Sr3La4Te8 (space group C2/m) | r2SCAN+rVV10 | mean atomic volume: 37.0 Å^3/atom
CrPt5As (space group P4/mmm) | r2SCAN meta-GGA | mean atomic volume: 15.8 Å^3/atom
C16H20AuN4NaO4S6 (space group P-1) | r2SCAN+rVV10 | mean atomic volume: 11.1 Å^3/atom
CsTlGa2I8 (space group P-3) | r2SCAN+rVV10 | mean atomic volume: 44.3 Å^3/atom
Sr2GdPaO6 (space group Fm-3m) | r2SCAN meta-GGA | mean atomic volume: 16.9 Å^3/atom
ZnF2·2H2O (space group C2/m) | r2SCAN+rVV10 | mean atomic volume: 8.1 Å^3/atom
Pd3Au4Zn4 (space group Immm) | r2SCAN meta-GGA | mean atomic volume: 15.3 Å^3/atom
Ti4Ni15Pd (space group P4/mmm) | r2SCAN meta-GGA | mean atomic volume: 11.4 Å^3/atom
Y4CoGe8 (space group Pmm2) | r2SCAN meta-GGA | mean atomic volume: 20.2 Å^3/atom
AsSeCl (space group P3m1) | r2SCAN+rVV10 | mean atomic volume: 23.9 Å^3/atom
Zr2Cr4Zn3C3 (space group C2/c) | r2SCAN meta-GGA | mean atomic volume: 12.6 Å^3/atom
6H-Ba3EuRu2O9 | r2SCAN meta-GGA | mean atomic volume: 15.0 Å^3/atom